(benzene)(1,3-cyclohexadiene)ruthenium adsorbed on dried amorphous SiO2, with strained, exposed Si and 1.4 free OH per nm², associative (non-dissociative) adsorption at 0.69 nm⁻² by r2SCAN+rVV10 (remark: one small patch, and a learned potential made the glass; the surface is metastable, as it has a lower form) -> shortest C-Si bond length between adsorbate and surface 1.93 Å, largest change in ruthenium-carbon bond length on adsorption 0.212 Å, largest change in carbon-hydrogen bond length on adsorption 0.094 Å, largest change in C-C bond length on adsorption 0.053 Å
(Sc, P) co-doped monoclinic Hf0.5Zr0.5O2 (P21/c) with 3.12% Sc and 3.12% P on the cation sites, σ = 0, single SQS configuration, Hf15Zr15ScPO64 by LDA (remark: not checked against measurements) -> average high-frequency dielectric constant ε∞ 5.06
HfO2 in space group Pca2₁ (No. 29), (111)-oriented film under -3% epitaxial (biaxial) strain, coherent polarization switching through the tetragonal phase by r2SCAN+rVV10 (remark: not checked against measurements; the tetragonal structure is distorted) -> barrier height for polarization switching 49.3 meV per formula unit, Psp (half the switching charge along c) 60.0 μC cm⁻², OOP spontaneous polarization 36.2 μC cm⁻²
amorphous form of In2O3, O atom (bonded to 3 In; 2.89 Å from the defect) at interstitial H (charge -1; as H on metal; nearest metals In at 1.8 Å, In at 1.9 Å, In at 2.8 Å, In at 2.9 Å and In at 3.5 Å) by HSE06 on r2SCAN geometries (remark: such values missed their lab check; a learned potential made the glass; usually not the lowest form at this charge; the sign means little, as η is near 1) -> ¹⁷O quadrupolar coupling constant C_Q 4.43 MHz
a-In–Ga–Zn–O with cation ratio In:Ga:Zn = 2:1:1, O atom (bonded to 3 In; 3.20 Å from the defect) at interstitial H (charge +1; as a hydroxyl; nearest metals In at 2.7 Å, In at 2.7 Å, In at 2.8 Å, In at 3.2 Å and Ga at 3.4 Å) by HSE06 on r2SCAN geometries (remark: such values missed their lab check; a learned potential made the glass) -> ¹⁷O quadrupolar coupling constant C_Q 4.03 MHz
nitrogen substituting for oxygen in amorphous indium zinc oxide with In:Zn = 1:3, O site, d(O–Zn) = 1.99, 2.02 Å and d(O–In) = 2.13, 2.30 Å in the pristine structure by r²SCAN (remark: a learned potential made the glass; not checked against measurements, and a related check on crystals missed; one site in one model) -> reaction energy for filling the oxygen vacancy with ½N2 (charge state 0 → -1, Fermi level at the CBM, negative if favorable) 0.33 eV, reaction energy for filling the oxygen vacancy with ½N2 (charge state +2 → -1, Fermi level at the CBM, negative if favorable) 1.00 eV
gaseous WCl3Br2, name: dibromotrichlorotungsten by ωB97M-V//ωB97X-D3(BJ) -> W 5d weight in the excess-electron MO of the relaxed anion 66 %, Br 4p weight in the excess-electron MO of the relaxed anion 20 %, Cl 3p weight in the excess-electron MO of the relaxed anion 11 %, RMS radius of the excess-electron orbital in the relaxed anion 1.8 Å
ordinary Hf–O bond in the vicinity of the interface of amorphous HfO2 on amorphous InGaZnO4, 2.4 Å into the amorphous HfO2 from interface 1, total charge 0, reaction: among the atoms of Hf-O + H2, a step that breaks O-H, Hf-H, Hf-O, Hf-H, Hf-O, Hf-O, Hf-O and Hf-O and forms Zn-O, O-Hf, O-H, Hf-O, Hf-O, Hf-O and O-H by r2SCAN+rVV10 (remark: one path at one site in one model; an end point may not be fully relaxed; not checked against measurements) -> relative energy of the initial state (zero: separated neutral site and H2 gas molecule) 1.22 eV
a-In–Ga–Zn–O with cation ratio In:Ga:Zn = 2:1:3, Zn atom (neighbours O at 1.92, 1.95, 1.96 and 2.03 Å; nearest metal Zn at 2.87 Å; 4.13 Å from the defect) at an O vacancy (charge +1; the missing O was bonded to 1 In and 2 Zn; nearest metals Zn at 1.5 Å, In at 2.0 Å, Zn at 2.6 Å, Zn at 3.3 Å and Zn at 3.4 Å) by LAK on r2SCAN geometries (remark: a learned potential made the glass; it may ionize in a larger cell; this form is never the stable one in HSE06) -> l = 0 component of the spin population in the atom's PAW augmentation sphere 0.006 electrons, p-electron spin moment of the atom within its PAW sphere 0.006 electrons, net spin of d character in the atom's projector augmented-wave sphere 0.004 electrons
tetragonal PbTiO3 in P4mm, Y on Ti's site by r²SCAN (remark: this charge state isn't settled) -> Bader charge of the Y atom in charge state +1 2.22 e, Bader charge of the Y atom in charge state -1 2.18 e
gas-phase reaction Pt(guan)2 → Pt(guan) + guan, guan: N,N'-diisopropyl-2-dimethylamidoguanidinato by a collision-limit estimate on ωB97M-V//PBE0-D3(BJ) (remark: not checked against measurements) -> log₁₀ of the upper-bound high-pressure-limit rate coefficient in s⁻¹ at 200 °C -27.5, log₁₀ of the upper-bound high-pressure-limit rate coefficient in s⁻¹ at 300 °C -18.8, log₁₀ of the upper-bound high-pressure-limit rate coefficient in s⁻¹ at 400 °C -12.7
Ti in place of one Si atom in the top plane of the Si/Ti-terminated C54-TiSi2(131) surface, lattice parameters a < b < c by rev-vdW-DF2 (remark: this method missed its lab check on pure metals) -> formation energy of substitutional Ti on the Si site (referenced to the elemental solids) 0.91 eV, E_segr from a like site at 4.6 Å depth to this site (negative if exothermic) 0.11 eV
otherwise unpassivated Si(001)-(2×1), reaction Cl* + H* → HCl(g) (recombinative desorption) at facing atoms of two dimer rows (Si-Cl and Si-H), 2.36 nm² supercell by r2SCAN+rVV10 -> zero-point energy difference between transition state and initial state -0.10 eV
Ti on W's site in amorphous W4N, mean over sites by PBEsol on r2SCAN geometries (remark: not checked against measurements; a learned potential made the glass; sites were chosen for an easy hop of the host's atom) -> binding energy to a neighboring W vacancy (positive = attractive) 0.16 eV
amorphous In-Ga-Zn oxide (In:Ga:Zn = 3:1:2), Zn atom (bonded to 4 O; 3.58 Å from the defect) at interstitial H (charge -1; as H on metal; nearest metals Ga at 1.6 Å, In at 2.2 Å, Zn at 3.2 Å, Zn at 3.3 Å and Zn at 3.3 Å) by LAK on r2SCAN geometries (remark: such values missed their lab check; a learned potential made the glass; usually not the lowest form at this charge) -> ⁶⁷Zn quadrupolar coupling constant C_Q -27.5 MHz
gaseous As(tBu), name: (tert-butyl)arsenic by ωB97M-V//ωB97X-D3(BJ) -> As 4p weight in the excess-electron MO of the relaxed anion 94 %, RMS radius of the excess-electron orbital in the relaxed anion 1.9 Å
CH3O adsorbed on Ru(0001) by rev-vdW-DF2 -> minimum adsorbate–surface O–Ru distance 2.15 Å, C–H bond length in the adsorbate 1.10 Å, C–O bond length in the adsorbate 1.44 Å
EtCOOH adsorbed on hydroxylated monoclinic ZrO2(-111), with 4.5 bridging OH per nm², associative (non-dissociative) adsorption at 0.75 nm⁻² by r2SCAN+rVV10 (remark: not checked against measurements; at best metastable, as a reacted form is lower in r2SCAN+rVV10; a bond of the surface opens) -> adsorption energy E_ads (negative = exothermic) -1.54 eV
low-density amorphous InGaZnO4 (4.75 g/cm³), O atom (bonded to 4 Zn; 2.76 Å from the defect) at an O vacancy holding two H (charge +2; as one H on metal and a hydroxyl; the missing O was bonded to 2 In and 1 Zn; nearest metals In at 2.0 Å, Zn at 2.5 Å, Zn at 2.8 Å, Zn at 3.7 Å and Ga at 4.0 Å) by r²SCAN (remark: not checked against measurements; a learned potential made the glass; includes a lasting rearrangement of the glass; without the cell's charged background, about 0.2 eV higher per unit of positive charge; with the core hole its sign may differ) -> initial-state O 1s core-level shift (CLS) from the mean O binding energy in the defect-free film 0.45 eV, initial-state contribution to the O 1s binding energy shift, referenced to the same atom with no defect present 0.55 eV
reaction Ti(CH3NCH2)* → Ti* + CH3NCH2* on Si-terminated TiSi(210) (axes b < c < a) by optB88-vdW//rev-vdW-DF2 (remark: this method puts whole depositions too far uphill) -> reaction energy at infinite separation of the adsorbed species 0.83 eV
CH3N(CH2)NH2 adsorbed on Co(0001) by rev-vdW-DF2 -> minimum adsorbate–surface C–Co distance 2.02 Å, minimum adsorbate–surface N–Co distance 2.06 Å, longest C–N bond in the adsorbed species 1.48 Å, adsorbate N–N bond length 1.46 Å
substitutional defect Ni_W in an unsupported 2H-WSe2 sheet one monolayer thick by HSE06 (remark: such values missed their lab check) -> (−/2−) double acceptor level above the valence band 2.27 eV, (−/2−) double acceptor level below the conduction band -0.19 eV, (-1/-2) transition level referenced to vacuum -3.20 eV
disordered RuO2 layer on Ru(0001), with 3.8 OH per nm² (a model of ruthenium's native oxide), reaction O-H* + Hf(NMe2)4 → O-Hf(NMe2)3* + HNMe2 (Hf(NMe2)4 = tetrakis(dimethylamido)hafnium), surface cell area 1.57 nm² by r2SCAN+rVV10 (remark: this method missed its lab check on barriers; one patch of a glass that a learned potential made) -> ΔETS (vs. separated reactants) -3.33 eV
gas-phase reaction InH2(NEt2) → InH2 + NEt2 by a collision-limit estimate on CCSD(T)//PBE0-D3(BJ) (remark: not checked against measurements) -> log₁₀ of the upper-bound high-pressure-limit rate coefficient in s⁻¹ at 200 °C -11.5, log₁₀ of the upper-bound high-pressure-limit rate coefficient in s⁻¹ at 300 °C -6.3, log₁₀ of the upper-bound high-pressure-limit rate coefficient in s⁻¹ at 400 °C -2.7